Relaxed structures from a DFT study of interstitial Cu at the Te core of the Frank partial of interstitial type in CdTe (F-43m)

They can include metastable forms and reference structures, such as a clean host or a free molecule. Learned potentials proposed many of the starting structures, and made any amorphous part.

The defect in the dipole's cell (Cd312CuTe312, charge +1), relaxed in r2SCAN:
625
Lattice="24.1519 -24.6526 0.0031 23.9229 24.6526 -0.1369 0 0 18.5481" pbc="T T T"
Cd 41.648 2.278 -0.103
Te 33.545 3.316 -0.063
Cd 35.856 5.047 -0.06
Te 28.045 7.088 -0.08
Te 19.874 7.159 -0.053
Cd 22.605 8.025 -0.068
Cd 30.722 8.101 -0.105
Te 22.677 10.872 -0.089
Cd 25.373 11.794 -0.104
Cd 17.408 12.188 -0.068
Te 27.923 -15.607 -0.027
Cd 30.611 -14.752 -0.023
Te 14.684 -12.53 0.005
Te 30.629 -11.939 -0.024
Te 22.634 -11.825 -0.025
Cd 17.251 -11.268 -0.01
Cd 33.399 -11.341 -0.023
Cd 25.302 -10.848 -0.028
Te 33.359 -8.491 -0.024
Te 17.359 -8.415 -0.006
Cd 12.047 -8.214 0.026
Te 25.341 -8.008 -0.026
Cd 36.136 -7.943 -0.012
Cd 19.939 -7.175 -0.019
Cd 28.045 -7.106 -0.026
Cd 6.765 -5.124 0.003
Te 36.084 -5.068 0.027
Te 19.974 -4.307 -0.014
Te 28.104 -4.257 -0.022
Cd 30.847 -3.426 -0.015
Cd 22.654 -3.304 -0.021
Te 6.721 -2.292 -0.011
Te 30.859 -0.541 0.013
Te 22.62 -0.446 -0.024
Cd 33.587 0.351 -0.011
Cd 17.252 0.504 -0.037
Cd 25.347 0.462 -0.017
Te 25.315 3.314 -0.041
Te 17.055 3.403 0.04
Cd 28.041 4.231 -0.047
Cd 19.811 4.289 -0.021
Te 11.854 8.513 0.018
Cd 14.686 8.775 -0.019
Te 14.629 11.638 -0.036
Te 12.184 -5.364 0.078
Cd 11.886 5.746 0.24
Cd 37.734 1.984 1.08
Cd 40.498 -1.372 2.007
Te 43.119 -2.344 2.108
Te 7.988 1.524 2.09
Cd 45.485 2.394 2.13
Cd 24.122 23.222 2.141
Te 40.238 -5.808 2.185
Cd 42.989 -5.149 2.168
Cd 8.027 -1.275 2.244
Cd 13.662 -1.088 2.164
Te 40.343 1.411 2.207
Cd 5.289 2.406 2.21
Te 12.867 4.097 2.243
Te 37.397 4.517 2.237
Cd 39.957 5.764 2.151
Te 32.104 7.181 2.213
Cd 26.671 8.015 2.239
Cd 34.559 8.678 2.161
Te 26.727 10.866 2.215
Te 34.685 11.528 2.182
Cd 21.374 11.868 2.233
Cd 29.394 11.884 2.201
Te 21.408 14.703 2.204
Te 29.452 14.741 2.186
Cd 24.099 15.599 2.193
Cd 32.035 15.946 2.19
Cd 16.084 16.031 2.221
Te 24.104 18.432 2.165
Cd 26.754 19.406 2.17
Te 24.196 -23.261 2.27
Te 21.385 -19.444 2.294
Te 29.203 -19.434 2.267
Cd 24.004 -18.42 2.289
Te 16.009 -16.071 2.309
Te 31.923 -15.733 2.285
Te 23.959 -15.595 2.291
Cd 18.605 -14.909 2.298
Cd 26.613 -14.627 2.288
Te 34.689 -12.36 2.314
Te 18.655 -12.073 2.304
Cd 13.29 -11.771 2.33
Te 26.632 -11.8 2.293
Cd 21.266 -10.93 2.294
Cd 29.332 -10.927 2.293
Te 37.426 -9.047 2.299
Te 21.313 -8.08 2.297
Te 29.364 -8.094 2.294
Cd 15.959 -7.576 2.3
Cd 32.116 -7.36 2.292
Cd 23.985 -7.082 2.294
Te 8.21 -5.867 2.307
Te 16.032 -4.709 2.287
Te 32.142 -4.494 2.303
Te 24.031 -4.231 2.293
Cd 18.583 -3.397 2.3
Cd 26.741 -3.315 2.298
Te 2.843 -2.409 2.305
Te 18.516 -0.503 2.31
Te 26.75 -0.461 2.299
Cd 29.48 0.435 2.328
Cd 21.23 0.475 2.3
Te 21.181 3.336 2.3
Te 29.439 3.3 2.274
Cd 23.923 4.23 2.283
Cd 32.139 4.276 2.251
Cd 15.643 4.616 2.313
Cd 7.693 6.119 2.27
Te 23.963 7.081 2.253
Te 15.843 7.52 2.288
Cd 18.6 8.228 2.272
Te 18.643 11.082 2.252
Cd 13.341 12.744 2.285
Te 13.432 -8.925 2.361
Cd 10.765 -4.599 2.403
Cd 34.925 -3.82 2.362
Te 10.868 -1.755 2.428
Te 34.89 -0.883 2.35
Cd 10.544 9.469 2.365
Cd 37.071 0.024 3.996
Te 39.052 -2.045 4.335
Cd 44.385 -1.418 4.437
Cd 11.785 5.491 4.435
Cd 38.914 -4.83 4.502
Te 3.966 1.43 4.504
Te 44.279 1.389 4.455
Te 41.384 5.077 4.48
Te 35.959 7.911 4.478
Cd 30.723 8.101 4.532
Cd 38.49 9.261 4.493
Te 22.679 10.864 4.549
Te 30.762 10.977 4.519
Cd 25.373 11.793 4.534
Cd 33.294 12.314 4.504
Te 25.422 14.637 4.51
Te 17.37 14.999 4.542
Cd 28.083 15.626 4.505
Cd 20.114 15.704 4.521
Te 20.125 18.522 4.487
Te 28.095 18.469 4.482
Cd 22.806 19.41 4.485
Te 22.863 22.238 4.455
Cd 25.471 -22.236 4.551
Te 25.3 -19.411 4.597
Cd 20.07 -18.522 4.618
Cd 27.932 -18.434 4.59
Te 20.003 -15.71 4.619
Te 27.921 -15.616 4.598
Cd 30.603 -14.753 4.588
Cd 22.631 -14.653 4.612
Te 14.698 -12.547 4.635
Te 30.629 -11.938 4.608
Te 22.633 -11.821 4.616
Cd 17.253 -11.255 4.617
Cd 33.392 -11.31 4.629
Cd 25.302 -10.847 4.613
Te 9.502 -9.492 4.646
Te 33.359 -8.469 4.616
Te 17.353 -8.403 4.615
Te 25.342 -8.007 4.615
Cd 36.14 -7.938 4.623
Cd 19.938 -7.179 4.615
Cd 28.047 -7.105 4.615
Cd 6.779 -5.098 4.611
Te 19.977 -4.313 4.606
Te 28.104 -4.256 4.619
Cd 30.848 -3.429 4.622
Cd 22.654 -3.308 4.609
Te 6.822 -2.265 4.583
Cd 4.135 -1.388 4.601
Te 22.635 -0.452 4.608
Cd 17.11 0.424 4.635
Cd 33.584 0.352 4.63
Cd 25.357 0.461 4.616
Cd 41.627 2.278 4.559
Cd 8.968 2.395 4.572
Te 25.321 3.313 4.601
Te 33.544 3.317 4.573
Te 16.979 3.372 4.596
Cd 28.045 4.232 4.592
Cd 19.74 4.264 4.604
Cd 35.852 5.054 4.575
Te 8.976 5.188 4.594
Te 19.867 7.142 4.59
Te 28.046 7.088 4.556
Cd 22.597 8.013 4.574
Te 11.844 8.326 4.629
Cd 14.65 8.756 4.592
Te 14.6 11.615 4.605
Cd 17.381 12.169 4.567
Cd 12.025 -8.136 4.676
Te 36.088 -5.062 4.665
Cd 14.687 -3.942 4.663
Te 14.591 -1.081 4.739
Te 30.857 -0.543 4.653
Te 12.14 -5.293 4.753
Te 11.709 1.77 4.929
Cd 11.542 -1.082 5.065
Cd 37.714 1.992 5.672
Cd 40.489 -1.374 6.653
Te 40.232 -5.806 6.821
Cd 42.982 -5.149 6.807
Te 43.109 -2.344 6.755
Te 7.657 1.392 6.803
Cd 45.54 2.386 6.756
Cd 39.946 5.768 6.792
Cd 34.559 8.67 6.802
Te 34.687 11.518 6.82
Cd 29.392 11.879 6.837
Te 21.407 14.697 6.838
Te 29.446 14.735 6.825
Cd 24.098 15.595 6.827
Cd 32.022 15.953 6.823
Te 24.112 18.428 6.8
Cd 26.764 19.407 6.799
Cd 24.14 23.237 6.757
Te 24.259 -23.244 6.888
Te 21.395 -19.452 6.927
Te 29.206 -19.395 6.92
Cd 24.011 -18.422 6.913
Te 31.907 -15.701 6.916
Te 23.967 -15.597 6.925
Cd 18.597 -14.897 6.934
Cd 26.625 -14.637 6.923
Te 34.692 -12.39 6.93
Te 18.645 -12.061 6.94
Te 26.636 -11.808 6.928
Cd 21.26 -10.927 6.935
Cd 29.334 -10.932 6.928
Te 37.422 -9.046 6.937
Te 21.308 -8.077 6.936
Te 29.368 -8.097 6.932
Cd 32.119 -7.351 6.938
Cd 23.98 -7.078 6.932
Te 8.165 -5.866 6.949
Te 16.098 -4.761 6.948
Te 32.149 -4.486 6.942
Te 24.022 -4.229 6.933
Cd 18.611 -3.382 6.925
Cd 26.733 -3.315 6.936
Te 2.858 -2.406 6.899
Te 18.549 -0.502 6.924
Te 26.744 -0.461 6.941
Cd 21.242 0.481 6.921
Te 40.303 1.407 6.854
Cd 5.053 2.453 6.881
Te 21.163 3.341 6.919
Te 29.441 3.297 6.912
Cd 23.905 4.229 6.913
Cd 32.14 4.274 6.889
Te 37.391 4.51 6.871
Cd 7.71 6.163 6.907
Te 23.966 7.079 6.891
Te 32.102 7.178 6.851
Te 15.813 7.5 6.922
Cd 26.673 8.013 6.875
Cd 18.588 8.22 6.906
Cd 10.539 9.424 6.92
Te 26.726 10.863 6.853
Te 18.634 11.073 6.885
Cd 21.368 11.86 6.865
Cd 13.337 12.748 6.928
Cd 16.08 16.032 6.857
Te 16.003 -16.066 6.953
Cd 13.294 -11.79 6.951
Te 13.443 -8.95 6.965
Cd 15.974 -7.617 6.952
Cd 34.932 -3.808 7
Cd 8.076 -1.417 6.959
Te 34.91 -0.87 6.986
Cd 29.474 0.432 6.967
Cd 15.909 4.556 6.983
Cd 10.689 -4.538 7.084
Te 12.979 4.724 7.097
Te 10.754 -1.764 7.576
Te 12.012 2.14 7.639
Cd 37.073 0.036 8.663
Te 14.537 -0.906 8.849
Cd 9.21 2.534 8.787
Te 39.045 -2.05 8.98
Cd 38.912 -4.836 9.145
Cd 44.406 -1.419 9.071
Te 44.292 1.389 9.069
Te 41.389 5.076 9.111
Te 35.962 7.907 9.118
Cd 38.486 9.273 9.137
Cd 33.293 12.314 9.138
Te 25.413 14.63 9.149
Cd 28.072 15.616 9.141
Te 20.136 18.532 9.121
Te 28.07 18.455 9.127
Cd 22.818 19.418 9.116
Te 22.888 22.246 9.08
Cd 25.425 -22.223 9.24
Te 25.287 -19.401 9.238
Cd 20.075 -18.522 9.245
Cd 27.921 -18.426 9.24
Te 20.004 -15.71 9.248
Te 27.925 -15.61 9.246
Cd 22.632 -14.657 9.243
Cd 30.611 -14.75 9.248
Te 30.63 -11.937 9.249
Te 22.635 -11.824 9.249
Cd 25.304 -10.848 9.245
Te 25.342 -8.008 9.248
Cd 28.046 -7.106 9.249
Cd 14.665 -3.754 9.165
Cd 4.04 -1.396 9.246
Te 22.619 -0.45 9.25
Cd 17.06 0.322 9.248
Te 3.904 1.421 9.216
Cd 41.639 2.278 9.173
Te 25.314 3.312 9.231
Te 33.545 3.316 9.212
Cd 28.039 4.23 9.227
Cd 19.754 4.261 9.246
Cd 35.856 5.046 9.215
Te 9.054 5.267 9.215
Te 19.867 7.14 9.221
Te 28.044 7.087 9.195
Cd 22.594 8.013 9.206
Cd 30.721 8.099 9.17
Te 22.674 10.863 9.186
Te 30.762 10.975 9.156
Te 14.634 11.65 9.239
Cd 25.368 11.788 9.17
Cd 17.413 12.194 9.206
Te 17.385 15.02 9.177
Cd 20.13 15.715 9.157
Te 14.687 -12.534 9.28
Cd 17.25 -11.264 9.267
Cd 33.4 -11.339 9.251
Te 9.505 -9.495 9.27
Te 33.359 -8.489 9.25
Te 17.36 -8.413 9.274
Cd 12.052 -8.187 9.287
Cd 36.136 -7.94 9.263
Cd 19.937 -7.168 9.255
Te 12.234 -5.355 9.308
Cd 6.753 -5.12 9.273
Te 36.085 -5.065 9.302
Te 19.969 -4.304 9.258
Te 28.105 -4.257 9.253
Cd 30.848 -3.427 9.259
Cd 22.646 -3.307 9.253
Te 6.701 -2.298 9.263
Te 30.861 -0.542 9.288
Cd 33.589 0.351 9.264
Cd 25.343 0.46 9.257
Te 17.023 3.33 9.296
Te 11.856 8.56 9.301
Cd 14.694 8.786 9.253
Cd 11.822 5.805 9.566
Cd 37.732 1.983 10.356
Te 8.025 1.551 11.239
Cd 40.498 -1.372 11.284
Cd 42.989 -5.149 11.444
Te 43.118 -2.343 11.385
Cd 13.694 -1.031 11.401
Cd 5.326 2.405 11.432
Cd 45.481 2.394 11.402
Cd 39.956 5.764 11.427
Cd 34.56 8.678 11.436
Te 24.103 18.43 11.442
Cd 26.753 19.405 11.444
Cd 24.12 23.222 11.417
Te 24.191 -23.262 11.536
Te 29.202 -19.437 11.545
Te 40.238 -5.806 11.46
Te 16.006 -4.67 11.522
Cd 8.041 -1.241 11.481
Te 40.341 1.411 11.486
Te 29.44 3.299 11.547
Te 12.868 4.119 11.507
Cd 32.139 4.276 11.525
Te 37.396 4.517 11.513
Cd 15.656 4.606 11.525
Cd 7.691 6.117 11.542
Te 23.961 7.079 11.527
Te 32.104 7.18 11.488
Cd 26.669 8.014 11.512
Cd 18.598 8.225 11.538
Te 26.726 10.864 11.49
Te 18.643 11.08 11.525
Te 34.686 11.528 11.458
Cd 21.374 11.867 11.505
Cd 29.393 11.882 11.473
Te 21.408 14.702 11.478
Te 29.451 14.739 11.459
Cd 24.098 15.598 11.467
Cd 32.034 15.943 11.452
Cd 16.084 16.033 11.496
Te 21.386 -19.444 11.567
Cd 24.005 -18.419 11.558
Te 16.008 -16.071 11.586
Te 31.922 -15.734 11.556
Te 23.96 -15.595 11.564
Cd 18.606 -14.912 11.572
Cd 26.613 -14.627 11.558
Te 34.687 -12.349 11.595
Te 18.659 -12.076 11.575
Cd 13.29 -11.769 11.601
Te 26.633 -11.8 11.566
Cd 21.267 -10.928 11.568
Cd 29.333 -10.927 11.567
Te 37.427 -9.045 11.575
Te 13.436 -8.924 11.622
Te 21.314 -8.078 11.57
Te 29.364 -8.094 11.569
Cd 15.945 -7.536 11.557
Cd 32.117 -7.36 11.566
Cd 23.985 -7.082 11.568
Te 8.212 -5.873 11.571
Cd 10.78 -4.629 11.601
Te 32.143 -4.494 11.577
Te 24.03 -4.232 11.566
Cd 34.925 -3.819 11.637
Cd 18.569 -3.398 11.574
Cd 26.74 -3.315 11.572
Te 2.839 -2.411 11.579
Te 10.864 -1.786 11.623
Te 34.891 -0.882 11.626
Te 18.505 -0.511 11.573
Te 26.751 -0.461 11.572
Cd 29.48 0.435 11.601
Cd 21.214 0.475 11.562
Te 21.177 3.334 11.557
Cd 23.917 4.228 11.551
Te 15.843 7.516 11.556
Cd 13.341 12.747 11.56
Cd 10.537 9.482 11.652
Cd 37.071 0.025 13.273
Te 39.051 -2.046 13.611
Cd 44.386 -1.418 13.714
Te 3.974 1.43 13.731
Te 44.283 1.389 13.732
Cd 8.895 2.433 13.73
Cd 11.817 5.481 13.736
Te 22.863 22.238 13.734
Cd 25.475 -22.238 13.808
Cd 38.913 -4.831 13.778
Te 6.847 -2.242 13.839
Cd 41.63 2.277 13.835
Te 33.545 3.317 13.848
Te 16.998 3.368 13.834
Te 41.386 5.077 13.755
Te 28.047 7.089 13.83
Te 35.96 7.912 13.753
Cd 22.597 8.016 13.847
Cd 30.724 8.103 13.806
Cd 38.489 9.265 13.768
Te 22.68 10.866 13.823
Te 30.763 10.98 13.792
Cd 25.375 11.797 13.808
Cd 17.379 12.166 13.838
Cd 33.294 12.317 13.778
Te 25.427 14.641 13.784
Te 17.369 14.996 13.816
Cd 28.088 15.634 13.776
Cd 20.114 15.702 13.795
Te 20.126 18.521 13.762
Te 28.11 18.479 13.755
Cd 22.806 19.41 13.761
Te 25.296 -19.414 13.869
Cd 20.072 -18.524 13.891
Cd 27.924 -18.429 13.859
Te 20.005 -15.711 13.893
Te 27.92 -15.613 13.871
Cd 30.603 -14.755 13.858
Cd 22.632 -14.654 13.885
Te 14.696 -12.542 13.909
Te 30.628 -11.939 13.883
Te 22.634 -11.821 13.89
Cd 17.252 -11.252 13.881
Cd 33.39 -11.307 13.911
Cd 25.303 -10.847 13.887
Te 9.502 -9.487 13.915
Te 33.358 -8.467 13.893
Te 17.351 -8.4 13.862
Cd 12.031 -8.146 13.933
Te 25.342 -8.007 13.889
Cd 36.14 -7.939 13.898
Cd 19.938 -7.178 13.888
Cd 28.047 -7.105 13.89
Cd 6.792 -5.079 13.866
Te 36.087 -5.063 13.94
Te 19.974 -4.312 13.879
Te 28.104 -4.256 13.893
Cd 14.703 -3.905 13.908
Cd 30.848 -3.429 13.896
Cd 22.652 -3.309 13.881
Cd 4.146 -1.388 13.862
Te 22.634 -0.451 13.869
Te 30.857 -0.543 13.927
Cd 17.105 0.424 13.883
Cd 33.583 0.352 13.904
Cd 25.357 0.462 13.886
Te 25.321 3.314 13.87
Cd 28.045 4.232 13.865
Cd 19.757 4.264 13.863
Cd 35.853 5.054 13.85
Te 8.991 5.215 13.87
Te 19.866 7.142 13.86
Te 11.844 8.321 13.907
Cd 14.649 8.748 13.857
Te 14.599 11.608 13.878
Te 12.166 -5.292 13.975
Te 14.556 -1.044 14.01
Te 11.626 1.777 14.106
Cd 11.463 -1.079 14.226
Cd 37.716 1.992 14.949
Cd 40.487 -1.374 15.929
Te 43.107 -2.345 16.03
Te 7.619 1.471 16.025
Cd 45.553 2.384 16.029
Cd 24.149 23.239 16.03
Te 40.231 -5.81 16.096
Cd 42.98 -5.15 16.082
Te 40.306 1.407 16.129
Cd 4.972 2.455 16.134
Te 37.393 4.511 16.146
Cd 39.948 5.77 16.066
Te 32.102 7.179 16.125
Cd 26.677 8.018 16.148
Cd 34.559 8.673 16.075
Te 26.73 10.869 16.126
Te 34.686 11.522 16.094
Cd 21.364 11.857 16.138
Cd 29.396 11.887 16.11
Te 21.407 14.695 16.112
Te 29.451 14.746 16.097
Cd 24.099 15.596 16.1
Cd 16.078 16.029 16.131
Cd 32.027 15.966 16.09
Te 24.119 18.43 16.074
Cd 26.77 19.413 16.068
Te 24.276 -23.242 16.157
Te 21.395 -19.454 16.202
Te 29.188 -19.393 16.194
Cd 24.01 -18.424 16.187
Te 16.003 -16.064 16.227
Te 31.903 -15.703 16.191
Te 23.968 -15.599 16.199
Cd 18.597 -14.895 16.206
Cd 26.624 -14.637 16.196
Te 34.69 -12.398 16.206
Te 18.644 -12.058 16.208
Cd 13.292 -11.784 16.225
Te 26.634 -11.807 16.203
Cd 21.26 -10.928 16.208
Cd 29.333 -10.934 16.203
Te 37.421 -9.052 16.211
Te 13.435 -8.939 16.24
Te 21.307 -8.077 16.208
Te 29.367 -8.098 16.207
Cd 15.983 -7.641 16.206
Cd 32.117 -7.35 16.214
Cd 23.98 -7.079 16.205
Te 8.176 -5.841 16.216
Te 16.112 -4.778 16.182
Te 32.147 -4.485 16.217
Te 24.022 -4.228 16.205
Cd 18.625 -3.385 16.207
Cd 26.733 -3.314 16.209
Te 2.873 -2.399 16.169
Cd 7.972 -1.299 16.234
Te 18.559 -0.495 16.177
Te 26.743 -0.46 16.214
Cd 29.473 0.433 16.24
Cd 21.262 0.486 16.186
Te 21.173 3.345 16.188
Te 29.44 3.298 16.186
Cd 23.916 4.233 16.185
Cd 32.14 4.275 16.163
Cd 15.969 4.54 16.217
Cd 7.691 6.161 16.174
Te 23.97 7.084 16.163
Te 15.799 7.477 16.193
Cd 18.58 8.211 16.174
Cd 10.539 9.415 16.197
Te 18.628 11.065 16.158
Cd 13.335 12.741 16.2
Cd 10.759 -4.654 16.32
Cd 34.931 -3.81 16.274
Te 34.907 -0.871 16.26
Te 13.043 4.617 16.352
Te 10.714 -1.788 16.781
Te 11.772 2.077 16.843
Cu 12.683 -0.24 17.192
Cd 37.07 0.036 17.937
Te 14.787 -1.058 18.24
Cd 8.898 2.582 18.192
Te 39.042 -2.051 18.253
Cd 44.409 -1.419 18.343
Te 44.301 1.389 18.342
Cd 38.91 -4.837 18.418
Te 41.391 5.076 18.384
Te 35.963 7.908 18.391
Cd 38.485 9.276 18.409
Te 30.76 10.977 18.429
Cd 33.29 12.313 18.412
Te 25.417 14.637 18.422
Cd 28.078 15.622 18.416
Cd 20.128 15.713 18.43
Te 20.137 18.53 18.394
Te 28.079 18.464 18.398
Cd 22.818 19.419 18.387
Te 22.892 22.247 18.35
Cd 25.428 -22.228 18.52
Te 25.281 -19.405 18.514
Cd 20.076 -18.52 18.52
Cd 27.909 -18.421 18.518
Te 20.003 -15.708 18.521
Cd 22.632 -14.658 18.517
Te 9.493 -9.492 18.545
Cd 14.682 -3.98 18.455
Cd 4.043 -1.397 18.523
Te 3.914 1.421 18.506
Te 9.074 5.303 18.484
Te 17.383 15.015 18.45
